Simulation summary

WMoS3Te in Pmn21 by PBE+D3(BJ) -> cell length a 3.240 Å, lattice parameter b 5.566 Å, cell parameter along the c axis 12.72 Å, crystal density 7.292 g/cc, mean nearest-neighbor separation 2.452 Å, avg. interlayer spacing 6.358 Å
NaCl-type barium selenide by PBE+rVV10L -> calculated E$_g$^dir 2.019 eV; vs observed: smallest direct gap = 3.66 eV (NaCl type, single crystal, 2 K, direct gap at X point)
SnSi$_2$ (101) surface in No. 141, H-passivated thin film, t = 4.0 Å by AM05 -> ionization energy 4.6 eV
Cs$_2$Na$_2$TeS in No. 99, As dopant on a S site ($\mathrm{As_{S}}$), substitution level 1/4 by PBE -> cell length a 5.157 Å, cell parameter along the c axis 8.355 Å, doped-site bond distance d$_{avg}$, averaged over the 4 nearest neighbours 3.095 Å, relative change in volume per atom 2.424 %
hafnium mononitride (10$\bar{1}$0) surface in No. 194, 10.8 Å slab by rev-vdW-DF2 -> electronic DOS in a window of about ±0.2 eV centered on the Fermi energy 0.382 states/eV per atom
ZnO, (10-10) film, about 11 Å thick, with Cu for the outermost Zn by WC (remark: doubtful) -> electron work function 6.3 eV
In6TeSe2S3 in Cm by PET-MAD-S 1.6+D3(BJ) (machine-learned potential) -> Hill-averaged shear modulus G$_H$ 15.24 GPa, Young's modulus E in the Hill approximation 38.96 GPa, highest Γ-point phonon frequency of the simulation cell 283.4 cm^-1, enthalpy of mixing ΔH$_{mix}$ from the R3m end members In$_2$SeS and In$_2$TeS -0.567 meV/atom, polycrystalline Poisson's ratio ν (Hill average) 0.279
Cs$_2$AgCuO$_2$ (010) surface in No. 12, 11.8 Å slab by MACE-MPA-0 (machine-learned potential) -> γ$_{surf}$ 0.2 J m-2
Mg4TeSe3 in P-43m, Bi substituting for Se, 1 in 12 by PBEsol -> calculated largest energy gap near the Fermi level 0.874 eV, calculated gap between the highest occupied and lowest unoccupied levels 0.000 eV
InGa5As6 in P3m1 by PBEsol -> cell length a 4.038 Å, cell parameter along the c axis 20.03 Å, crystal density 5.357 g/cc, mean nearest-neighbor separation 2.470 Å, mean nearest-neighbour (NN) distance of gallium for a coordination number of 4 2.466 Å
Hf$_2$ZrTiS$_8$, neutral S vacancy ($\mathrm{V_{S}}$) (next to 1 Hf and 2 Ti) in a sheet, supercell size: 36 atoms, reference: pure elements by r²SCAN (remark: doubtful: it includes the strain energy of another functional's geometry) -> ΔE$_f$ 2.3 eV
indium(III) nitride (10$\bar{1}$0) surface, 6.1 Å slab by PBEsol -> γ$_{surf}$ 1.3 J m-2
gallium(II) sulfide in No. 166, two-dimensional structure, 2-layer by LDA -> E$_{vac}$ − E$_{CBM}$ 4.0 eV
barium monosilicide (001) surface in No. 63, 22.5 Å slab by PBEsol -> N(E$_F$) 0.298 states/eV per atom
spinel MgRh$_2$O$_4$, Au dopant on a Mg site ($\mathrm{Au_{Mg}}$), substitution level 1/8 by r²SCAN -> maximum atom-resolved spin moment 0.098 μ_B
alpha-molybdenum diboride (11$\bar{2}$0) surface in No. 191, 7.5 Å slab by r²SCAN -> electronic DOS in a window of about ±0.2 eV centered on the Fermi energy 0.639 states/eV per atom
PbSnS$_2$ (010) surface in No. 38, 10.2 Å slab by PBEsol (remark: doubtful) -> calculated E$_g$^dir 1.039 eV
sulvanite-type Cu3TaS4 in P-43m, Ni substituting for Cu, 1 in 12 by PBEsol -> total spin magnetic moment of the cell 1 μ_B, maximum atom-resolved spin moment 0.588 μ_B
alpha-tungsten diphosphide (110) surface, 11.6 Å slab by PBE (remark: doubtful: it includes the strain energy of another functional's geometry) -> γ$_{surf}$ 1.3 J m-2
C54 TiSi2 in Fddd, (001) surface, 4.3 Å film by PBE -> electronic DOS in a window of about ±0.2 eV centered on the Fermi energy 0.781 states/eV per atom
breithauptite (nickel antimonide) in No. 194, Sn dopant on a Sb site ($\mathrm{Sn_{Sb}}$), substitution level 1/16 by optB88-vdW (remark: doubtful: it includes the strain energy of another functional's geometry) -> energy of substitution -0.2 eV
NbWS$_2$Se$_2$ in No. 187 by PBE+D3(BJ) -> electronic DOS in a window of about ±0.4 eV centered on the Fermi energy 0.420 states/eV per atom
Ta3GeSi5 in C2, (001) surface, 19.8 Å film by PBEsol -> electron work function 4.3 eV
orthorhombic CrVO4 in Cmcm, Hf substituting for V, 16.7% Hf by r²SCAN -> total spin magnetic moment of the cell 17 μ_B, maximum atom-resolved spin moment 2.778 μ_B